Simulation summary

We ran r²SCAN on an In atom (bonded to 6 O and 1 H; to 6 O without the defect; 2.08 Å from the defect) at interstitial H (charge -1; as H on metal; nearest metals Zn at 1.9 Å, In at 1.9 Å, In at 2.1 Å, In at 3.2 Å and In at 3.3 Å) in a-InGaZnO (In:Ga:Zn = 2:2:1) (remark: not checked against measurements; a learned potential made the glass; usually not the lowest form at this charge; without the cell's charged background, about 0.2 eV higher per unit of positive charge; with the core hole its sign may differ) and found that its In 1s binding energy shift without final-state effects, relative to the In average in the defect-free film is -0.16 eV and its In 1s binding energy shift without final-state effects, relative to the same atom in the absence of the defect is 0.07 eV.
We ran r2SCAN + spin-orbit coupling + Boltzmann transport with a constant relaxation time on MgIn (space group P4/mmm) (r2SCAN structure) (remark: the same calculation in r2SCAN missed its lab check on Hall coefficients for a constant mean free path; the mean Hall coefficient's sign depends on the scattering that is assumed) and found that its ordinary Hall effect (OHE) coefficient in a weak a-axis magnetic field at 295 K (negative for electrons) is -0.299 ×10⁻¹⁰ m³/C, its low-field ordinary R_H (295 K, H ∥ c) is -0.068 ×10⁻¹⁰ m³/C and its directionally averaged low-field Hall coefficient R_0 at T = 295 K is -0.222 ×10⁻¹⁰ m³/C.
When bis(ethylbenzene)molybdenum adsorbed on a full inhibitor layer of (dimethylamino)trimethylsilane (bound by SiMe3(NMe2) + H* → SiC3H9* + C2H7N; 2.8 per nm²) on amorphous SiO₂ with 4.1×10¹⁴ OH/cm² (1.45 nm² cell) is calculated with transition-state theory on optB88-vdW//r2SCAN+rVV10 (remark: not checked against measurements; one patch of a glass that a learned potential made; the slab has a lower form; with estimated vibrations), the activation energy of non-dissociative desorption at 250 °C (Arrhenius) is 0.86 eV, the log10 of the rate coefficient for molecular desorption in s⁻¹ at 150 °C is 8.2, the log10 of the rate coefficient for molecular desorption in s⁻¹ at 250 °C is 10.1 and the log10 of the rate coefficient for molecular desorption in s⁻¹ at 350 °C is 11.5.
We ran CCSD(T)//ωB97X-D3(BJ) on dissociative electron ionisation of an isolated TaOCl₃ molecule giving neutral TaCl₃, O⁺ and 2 outgoing electrons (remark: not checked against measurements; a ground state's spin is unsure) and found that its thermodynamic energy threshold E_thr at 0 K is 21.67 eV.
We ran PBE0-D3(BJ)/SMD//B3LYP-D4 with no outer waters on the aqueous-phase ligand substitution [Zn(H₂O)₆]²⁺ + C₃H₅NO₂S²⁻ → [Zn(C₃H₅NO₂S)(H₂O)₂] + 4 H₂O (ligand, in any protonation state: L-cysteinate) (remark: the same calculation in ωB97M-V/SMD missed its lab check; the method's mean absolute error on like measurements is 8.8 log units) and found that its log10 of the association constant at 25 °C is 28.8.
We ran r²SCAN on the 11 O atoms (those within 4 Å of the defect) at an O vacancy holding one H (charge -1; as H on metal; the missing O was bonded to 1 In, 1 Ga and 1 Zn; nearest metals In at 1.7 Å, Zn at 1.8 Å, Ga at 2.3 Å, In at 3.7 Å and In at 4.2 Å) in low-density a-InGaZnO₄ model with ρ = 4.75 g·cm⁻³ (remark: not checked against measurements; a learned potential made the glass; metals trap two of the electrons, and in HSE06 such forms are almost never as stable as charge +1; without the cell's charged background, about 0.2 eV higher per unit of positive charge) and found that its mean initial-state ΔE_B(O 1s) relative to the same atoms with no defect is -0.06 eV.
When an H interstitial near the SiO₂/GaN(11̄00) interface (5.7 Å into the GaN from interface 1, bonded to 1 Ga + 1 N at charge +1, bonded to 3 Ga at charge -1) is calculated with HSE (remark: one site in one model; a metastable level; the H stays a proton, with its electrons on the stack's own atoms; this method missed its lab check; includes rebonding), the optical (vertical) defect level for charge -1 → 0, referenced to the valence band edge of GaN is 1.10 eV, the E_relax after vertical transition (-1 → 0) is 1.09 eV and the offset ΔQ of the potential energy minima in the configuration coordinate diagram, 0/-1 is 6.5 amu^½ Å.
We ran scalar-relativistic r2SCAN on an isolated pair of neutral Si and Ge atoms (lowest electronic state found, spin-unrestricted) and found that its 2M_S at R = 0.5 Å is 0.00, its 2M_S at R = 0.6 Å is 0.00, its 2M_S at R = 0.7 Å is 0.00, its 2M_S at R = 0.8 Å is 0.00, its 2M_S at R = 0.9 Å is 0.00 and its 2M_S at R = 1 Å is 0.00.
We ran transition-state theory on r2SCAN+rVV10 on the reaction Si-N + HF → Si-F + H-N of one molecule with one Si-N bond in amorphous Si₄₄N₆₂H₂₆ (a model of SiN:H at 20 at.% H concentration) (at one 1.86 Å bond picked for a low product, with the attacked Si bonded to 4 N, and the leaving N to 3 Si at angles of 120° and 128° to the bond) (remark: not checked against measurements; the glass is a bond-switching model; no tunnelling or back reaction) and found that its log10 of the attempt frequency in s⁻¹ at 900 °C, including the zero-point energy factor is 12.8.
When N on O's site in amorphous In-Zn oxide (In:Zn = 1:2) (at an O site originally bonded to Zn at 1.92 Å, Zn at 1.99 Å, Zn at 2.06 Å, In at 2.28 Å, Fermi level at the conduction band minimum, against ½N2 and ½O2) is calculated with HSE (remark: a learned potential made the glass; not checked against measurements, and a related check on crystals missed; a single hole may be bound too weakly; one site in one model), the E_form, charge state 0 is 4.34 eV.
When one Cr adatom on free-standing monolayer h-BN with a four-atom hole (one N and its three neighbours) whose 6 rim atoms are replaced by O is calculated with HSE06+rVV10 on r2SCAN+rVV10 geometries (remark: the same calculation in r2SCAN+rVV10 missed its lab check), the depth of the deepest binding site below the free-atom energy (positive if bound) is 0.31 eV, the saddle-point energy for passing through, measured from the free-atom limit is 0.24 eV, the most favourable site energy, adatom on the perfect sheet taken as zero is -0.12 eV and the energy difference between the penetration transition state and an adatom on the pristine sheet, positive if the transition state is higher is 0.43 eV.
We ran scalar-relativistic r2SCAN on a neutral Ar atom interacting with a neutral Te atom in vacuum (lowest electronic state found, head-on collision, by centre-of-mass energy) (remark: not checked against measurements) and found that its classical turning point at 1000 eV is 0.598 Å and its classical turning point at 3000 eV is 0.403 Å.
When an inhibitor layer of imidazole (bound by imidazole → C3H3N2* + H*, opening a bond of the surface) on non-crystalline Si₃N₄ with 4.3 surface NH₂ and 4.3 surface NH per square nanometer (1.16 nm² cell) is calculated with optB88-vdW//r2SCAN+rVV10 (remark: r2SCAN+rVV10 missed its lab check on layers' densities and losses; one more molecule would fit; one patch of a glass that a learned potential made; sensitive to the site; the slab has a lower form; this layer may not form), the differential adsorption reaction energy per molecule, 0.9 → 1.7 molecules/nm² (negative = exothermic) is -1.32 eV and the differential adsorption reaction energy per molecule, 1.7 → 2.6 molecules/nm² (negative = exothermic) is -0.24 eV.
We ran one-shot HSE06 on r2SCAN+rVV10 orbitals and geometries on an unsupported (111) nanosheet comprising 4 cationic layers of orthorhombic Pca21-HfO₂ (polar axis c, with 1 × (OH⁻ added on the positive face and H⁺ added on the negative face) per 45 Å² cell) (remark: not checked against measurements; sensitive to the arrangement of H; the k-mesh can miss a band edge) and found that its electron affinity (EA) based on the bulk conduction band edge, on the face with positive polarisation charge is 1.54 eV and its electron affinity E_vac − E_C (bulk E_C, surface with negative bound polarization charge) is 1.11 eV.
We ran RPBE//r2SCAN+rVV10 on the reaction HCl(g) → Cl(surface) + 1/2 H2(g) on initially unpassivated AlN(101̄0) with chlorine adsorbed to an areal density of 13.0 atoms/nm² (0.93 nm² cell) (remark: not checked against measurements; a rebuilt layer, which a real surface needn't reach) and found that its mean ΔE_rxn from zero up to this coverage is 0.01 eV.
When an unsupported (010) nanosheet comprising 6 cationic layers of orthorhombic Pca21-ZrO₂ (polar axis c, with 2 NH3 taken up on each face per 27 Å² cell) is calculated with one-shot HSE06 on r2SCAN+rVV10 orbitals and geometries (remark: not checked against measurements), the specific surface energy (mean of both faces, relative to the crystal and free NH3 at 0 K) is 0.83 J/m², the E_rel w.r.t. monoclinic P21/c bulk and NH₃(g) at 0 K is 293.8 meV per cation, the bulk energy of the parent phase with respect to monoclinic P21/c bulk is 62.4 meV per cation and the adsorption energy per NH₃ relative to the bare film (negative if favorable) is -0.769 eV.